Simulation summary

[GGA-PBEsol] orthorhombic TaNb3N4 (Pmm2), -1.5% biaxial strain in the (001) plane: longest distance from Nb to its first shell of neighbours = 2.194 Å, strain normal to the (001) plane = 0.970 %
[GGA-PBEsol] trigonal Ge3P4 (P31c): volume = 21.3 Å³/atom